crystal	space group	case	method	remark	result
F-43m InAs host with carbon incorporated at 3.12% of the indium lattice positions (5.6×10²⁰ cm⁻³)	-	periodic doping, neutral charge state, lattice vectors held at pristine r2SCAN+rVV10 values, SOC off	HSE06 on r²SCAN geometries	not checked against measurements; its carriers are neither clearly free nor bound; the conduction band edge is ill-defined	doping-induced energy shift of the bottom level of the split CB edge manifold -0.459 eV; unfolding weight of the lowest-energy CBM sublevel 69 %; E(2nd-lowest split CBM level, doped) − E_CBM(undoped) 0.721 eV; fraction of conduction-band-edge spectral weight in the second lowest of the split levels 24 %
gaseous ZnMe(NC4H8)⁻	-	doublet, anion of: methyl(pyrrolidino)zinc	ωB97X-D3(BJ)	the ion is at best metastable	ZPVE 4.134 eV
clean Si(001)-(2×1) with a top layer of Ge	-	reaction In (adatom) + Ge (top layer) → In (top layer) + Ge (adatom) (incorporation of an adatom), 2.36 nm² supercell	rev-vdW-DF2//r²SCAN+rVV10	not checked against measurements	E_inc (negative = favorable) 0.58 eV
gas-phase reaction AlH2(SiH3) → AlH(SiH3) + H	-	-	a collision-limit estimate on r²SCAN-D4//PBE0-D3(BJ)	not checked against measurements	log10 of the upper limit to the high-pressure-limit rate constant (s⁻¹) at 200 °C -20.0; log10 of the upper limit to the high-pressure-limit rate constant (s⁻¹) at 300 °C -13.7; log10 of the upper limit to the high-pressure-limit rate constant (s⁻¹) at 400 °C -9.2
splitting of cyclo[CH(SiH₂)CHCHCHCH]* into cyclopentadienyl* and SiH₂* on CsCl-type RuSi(110) with mixed Ru/Si termination	-	-	RPBE//rev-vdW-DF2	not checked against measurements	ΔE_rxn (species adsorbed separately) 0.49 eV
Ni single atom on free-standing 1H-phase MoS₂ monolayer with one Re dopant occupying one Mo site	-	at the site where it adsorbs	r²SCAN+rVV10	-	Bader partial charge of nickel 0.42 e; nearest-neighbor Ni–S distance 2.10 angstrom; nearest-neighbor Ni–Mo distance 2.52 angstrom
freestanding (110)-oriented tetragonal ZrO₂ (P42/nmc) thin film with a thickness of 6 cation layers	-	Miller indices referred to a 3.6 × 3.6 × 5.2 Å cell, 1 H₂O adsorbed per 26 Å² surface cell on each side	r²SCAN on r²SCAN+rVV10 geometries	not checked against measurements	energy of the uncleaved crystal above the bulk monoclinic phase (space group P21/c) 79.8 meV per cation
diamond-cubic Ge	-	Pdᵢ diffusion, path: the lowest for long-range travel, charge 0	HSE06	-	E_mig 0.06 eV
α-cristobalite SiO₂(101) surface with 4.9 single silanols/nm²	-	etch step (*O)3SiH + HCl(g) → (*O)3SiCl + H2(g) (HCl replacing H), cell area 1.63 nm²	transition-state theory on HSE06-D3(BJ)//r²SCAN+rVV10 with a CCSD(T) cluster correction	r2SCAN+rVV10 missed its lab check on barriers	base-10 logarithm of the reaction rate in s⁻¹ per unoccupied site, starting from the gaseous reactant at 1 Torr and 25 °C -24.3; base-10 logarithm of the reaction rate in s⁻¹ per unoccupied site, starting from the gaseous reactant at 1 Torr and 250 °C -12.8; base-10 logarithm of the reaction rate in s⁻¹ per unoccupied site, starting from the gaseous reactant at 1 Torr and 600 °C -6.5; log10 of the rate constant in s⁻¹ for reaction from the adsorbed state at 25 °C -22.0; log10 of the rate constant in s⁻¹ for reaction from the adsorbed state at 250 °C -7.3; log10 of the rate constant in s⁻¹ for reaction from the adsorbed state at 600 °C 0.6
4H-SiC	-	defect pair of a C monovacancy and an Al atom occupying a Si lattice site, 4H polytype, charge -2, spin 1/2, on the hexagonal site of Si and the quasi-cubic site of C, about Cs symmetry, nucleus: Al with 3 C at 2.05 to 2.11 Å and 1 Si at 2.64 Å, part of the defect, 2.74 Å from the atom with the most spin	PBEsol on HSE06 geometries	-	²⁷Al nuclear quadrupole coupling constant (NQCC) 8.67 MHz; spin density integrated over the atom's Voronoi cell 0.091 electrons
Hf₀.₅Zr₀.₅O₂ (Pca2₁) doped with Ce at 6.25% of the cation sublattice	-	(001) epitaxial film, +1% biaxial strain, alloy modeled by one Hf₁₅Zr₁₅Ce₂O₆₄ SQS	r²SCAN+rVV10	-	average Born effective charge of Ce 5.49 e; average Born effective charge of Hf 5.28 e; average Born effective charge of Zr 5.36 e; average Born effective charge of O -2.66 e
amorphous multicomponent oxide with In, Ga and Zn cations in a mole ratio of 1:1:4	-	O atom (of a hydroxyl; neighbours Zn at 1.96 Å (which has 4 O), Zn at 2.01 Å (4 O), In at 2.36 Å (5 O); H at 0.980 Å; 0.98 Å from the defect) at interstitial H (charge +1; as a hydroxyl; nearest metals Zn at 2.3 Å, Zn at 2.4 Å, Zn at 2.5 Å, Zn at 2.6 Å and In at 2.7 Å)	r²SCAN with half a core hole	such values missed their lab check; a learned potential made the glass	shift in the O K-edge absorption threshold with respect to the same atom without the defect 2.61 eV; defect-induced shift of the same atom's O K-edge absorption centroid 1.29 eV
zinc-blende GaP	F-43m	Y atom occupying a Ga lattice site, charge state q = 0	r²SCAN	-	off-center displacement of Y 0.00 angstrom
bare W(110)	-	reaction Si(nPr)(OMe)3 → C6H15O3Si* + H* (by C-H scission; Si(nPr)(OMe)3 = trimethoxy(propyl)silane), 1.13 nm² cell, gas at 10 Pa	transition-state theory on optB88-vdW//r²SCAN+rVV10	r2SCAN+rVV10 missed its lab check on sticking probabilities; other bonds change too; the adsorbed molecule has a nearly broken bond; with estimated vibrations	log10 of the site-normalized net reaction rate in s⁻¹ at 150 °C, with competing channels neglected 4.3; log10 of the site-normalized net reaction rate in s⁻¹ at 250 °C, with competing channels neglected 4.3; log10 of the site-normalized net reaction rate in s⁻¹ at 350 °C, with competing channels neglected 4.2; log10 of the site-normalized net reaction rate in s⁻¹ at 450 °C, with competing channels neglected 4.2
D022 Al₃V	I4/mmm	TiAl3 prototype, Pearson symbol tI8	HSE06	not checked against measurements	ρ₀λ product along a (constant mean free path approximation) 199 ×10⁻¹⁶ Ω m²; (ρ₀λ)_c, constant mean free path 111 ×10⁻¹⁶ Ω m²; orientation-averaged ρ₀λ figure of merit in the constant-mean-free-path approximation 158 ×10⁻¹⁶ Ω m²
bixbyite In₂O₃	Ia-3	S atom occupying an O lattice site, charge +3, spin 1/2, about C1 symmetry, nucleus: S with 1 O at 1.59 Å and 3 In at 2.51 to 2.63 Å, part of the defect and with the most spin	HSE06	this charge is never the stable one	³³S nuclear quadrupole coupling constant 45.8 MHz; ηQ 0.65; spin density integrated over the atom's Voronoi cell 0.451 electrons; spin-up minus spin-down s occupation in the atom's PAW sphere 0.012 electrons; PAW-sphere p spin population of the atom 0.302 electrons; integrated d spin density inside the atomic PAW sphere 0.003 electrons
P at the (11-22)[1-100] symmetric tilt grain boundary in hcp Ru	-	substituting for Ru, 1.06 solute atoms per nm²	r²SCAN + Landauer transport	this method missed its lab check on pure metals' clean boundaries; may not be converged	increase in resistance-area product over the clean boundary 0.086 fΩ m²; RA product 0.478 fΩ m²; mean electron reflection probability 44.5 %; Landauer conductance divided by cross-sectional area 0.9321 ×10¹⁵ S/m²
wurtzite-type Zn₀.₆₇Mg₀.₃₃O containing 2.08 at.% substitutional sulfur on an anion basis	-	relaxed lattice parameters and positions (zero stress), one Zn₃₂Mg₁₆O₄₇S SQS, no configurational averaging	r²SCAN+rVV10	-	effective coordination number (ECN) of Zn 3.9; average length of bonds to Zn 1.976 angstrom; effective coordination number (ECN) of Mg 4.0; average length of bonds to Mg 1.964 angstrom; effective coordination number (ECN) of O 4.0; average length of bonds to O 1.970 angstrom
gamma-MoNi₃	-	with lattice parameters ordered a < b	r²SCAN + SOC	not checked against measurements	ρ₀λ product along a (constant mean free path approximation) 21.0 ×10⁻¹⁶ Ω m²; product of bulk resistivity and electron mean free path for current along b, with constant mean free path 4.92 ×10⁻¹⁶ Ω m²; (ρ₀λ)_c, constant mean free path 29.0 ×10⁻¹⁶ Ω m²; orientation-averaged ρ₀λ figure of merit in the constant-mean-free-path approximation 10.5 ×10⁻¹⁶ Ω m²
amorphous HfSiO4	-	reaction Si-O + H2O → Si-OH + H-O of one molecule with one Si-O bond, at one 1.61 Å bond picked as typical, with the attacked Si bonded to 4 O, and the leaving O to 1 Si and 2 Hf at angles of 96° and 159° to the bond	r²SCAN on r²SCAN+rVV10 geometries	not checked against measurements; a learned potential made the glass; other bonds change too; the search is unsure in glasses with a metal	energy of the molecular precursor state relative to the gas-phase molecule plus the empty glass 0.30 eV
breaking of the Si–O bond in the SiO₂ model compound Si(OH)₃-OSi(OH)₃ by HF combined with HCl under aqueous conditions	-	associative reaction path, 1 M etchant as a preformed complex, 3 added explicit waters	ωB97M-V/SMD//B3LYP-D4	this method missed its lab check	electronic energy of the product complex relative to the isolated reactants -81.5 kJ/mol
hydroxylated monoclinic HfO₂(-111) surface with terminal and bridging OH densities of 2.3 and 2.3 nm⁻², respectively	-	reaction O-H* + O-Hf(NEtMe)3* → (O)2Hf(NEtMe)2* + HNEtMe (later ligand exchange; following O-H* + Hf(NEtMe)4 → O-Hf(NEtMe)3* + HNEtMe; the grafted Hf is bonded to two O of the surface), 1.31 nm² supercell	r²SCAN+rVV10	-	d(H–N) at the TS (bond formed) 1.37 angstrom; TS bond length of the O–H bond that is cleaved 1.18 angstrom; transition-state interatomic distance of the Hf–N bond broken in the reaction, smaller of two values 2.20 angstrom; TS bond length of the longer of the two Hf–N bonds that are cleaved 3.64 angstrom; lower bound on the TS imaginary frequency 826 cm⁻¹
AlMe2Cl adsorbed on bare anatase TiO2(101)	-	molecular adsorption, coverage 0.86 nm⁻²	HSE06-D3//r²SCAN+rVV10	not checked against measurements; counts from the monomer, though the vapour can be largely dimers	adsorption energy, defined as E(adsorbate/surface) − E(surface) − E(free adsorbate) -2.24 eV
gaseous Zr(iPr)Cl3	-	name: trichloro(isopropyl)zirconium	binary-encounter-Bethe (BEB) theory on Hartree-Fock orbitals with an ωB97M-V threshold	not checked against measurements; Hartree-Fock's electronic state may differ from DFT's	ionization rate constant Kiz for Maxwellian electrons at Te = 2 eV 3.5e-16 m³/s; ionization rate constant Kiz for Maxwellian electrons at Te = 3 eV 3.3e-15 m³/s; ionization rate constant Kiz for Maxwellian electrons at Te = 5 eV 2.4e-14 m³/s; ionization rate constant Kiz for Maxwellian electrons at Te = 10 eV 1.4e-13 m³/s
InGaZnO₄ (amorphous)	-	O atom (neighbours Zn at 1.98 Å (which has 4 O), In at 2.08 Å (5 O), In at 2.13 Å (4 O), Ga at 2.32 Å (4 O); 2.23 Å from the defect) at an O vacancy (charge 0; the missing O was bonded to 1 In, 2 Ga and 1 Zn; nearest metals Ga at 1.5 Å, Ga at 1.7 Å, Zn at 2.2 Å, In at 2.4 Å and Ga at 3.5 Å)	HSE06 on r²SCAN geometries	such values missed their lab check; a learned potential made the glass	¹⁷O quadrupole coupling constant (C_Q) 4.39 MHz; asymmetry parameter η of the electric field gradient tensor 0.39
SiHCl₃ on hydroxylated wurtzite ZnO (10-10) with 3.0 on-top OH, 3.0 bridging OH and 3.0 co-adsorbed H₂O molecules per nm²	-	coverage 0.75 per nm², reacted: split into SiOH2Cl2 (with OH from the surface, unbound) and Cl (on Zn), 1 Si-Cl bond opened	rev-vdW-DF2//r²SCAN+rVV10	not checked against measurements; other products may be lower	adsorption energy of the reacted state relative to the gas-phase molecule (negative if exothermic) -1.43 eV
Si at the Σ9 (114)[1-10] symmetric tilt grain boundary in fcc Rh	-	substituting for Rh 0.7 Å from the boundary plane, one solute atom per 1.23 nm²	r²SCAN	this method missed its lab check	segregation energy relative to a substitutional site in bulk Rh (negative = favorable segregation) -0.41 eV
amorphous multicomponent oxide with In, Ga and Zn cations in a mole ratio of 3:1:2	-	O atom (neighbours Ga at 1.84 Å (which has 4 O), Zn at 1.96 Å (4 O), In at 2.16 Å (6 O)), defect-free cell from quench 1, reconstructed into a lower-energy geometry, 1 eV spectral smearing, energy scale anchored to the experimental peak of ZnO	LAK with a full core hole on r²SCAN geometries	not checked against measurements; a learned potential made the glass	oxygen K-edge photoabsorption cross section at peak 1 of 3 0.74 Mb; O K-edge XAS peak cross-section (peak 2 of 3) 1.01 Mb; absolute height of the 3rd of 3 oxygen K-edge absorption peaks 0.38 Mb
gas-phase oxidative addition WCp2 + Si2H6 → W(SiH3)2Cp2	-	-	r²SCAN-D4//ωB97X-D3(BJ)	the same calculation in ωB97M-V missed its lab check on transition metals' reaction enthalpies; strong spin-orbit coupling is left out	enthalpy change of the reaction at 298 K -208.0 kJ/mol
reaction Ta(CH3)3Cl2(g) + 2 SiCl4(g) + 13/2 H2(g) → TaSi2(s) + 3 CH4(g) + 10 HCl(g)	-	-	ωB97M-V with measured sublimation enthalpies and rev-vdW-DF2's formation energy of the solid	this method missed its lab check	ΔrH(298 K) 3.58 eV
reaction (EtCp)* → cyclo[C(CHCH3)CHCHCHCH]* + H* on Ni/Si-terminated NiSi(111)	-	-	rev-vdW-DF2	the barrier may be too low, as DFT didn't follow the whole path	C-H bond length in the transition state (breaking bond) 2.04 angstrom; ν_imag of the transition state (magnitude, slab frozen) 146 cm⁻¹; transition-state net Bader charge of the adsorbate -1.91 e; zero-point energy contribution to the forward activation barrier -0.21 eV
an isolated pair of neutral Li and Bi atoms	-	lowest electronic state found, classical scattering by the repulsive part of the potential, Bi striking Li at rest, by laboratory energy	scalar-relativistic r²SCAN	not checked against measurements	nuclear contribution to the stopping cross section at 3111 eV 483 eV Å²; nuclear contribution to the stopping cross section at 9334 eV 777 eV Å²; nuclear contribution to the stopping cross section at 31112 eV 1130 eV Å²; nuclear contribution to the stopping cross section at 93337 eV 1420 eV Å²